| compound | space group | method | remark | energy relative to the Pmn21 phase [meV/atom] |
|---|---|---|---|---|
| orthorhombic beryllium zinc selenide (BeZnSe2) | #26 | r²SCAN+D3(BJ) | doubtful: it includes the strain energy of another functional's geometry | 3.39 |
| orthorhombic beryllium cadmium oxide (BeCdO2) | #26 | N12 | - | -23.07 |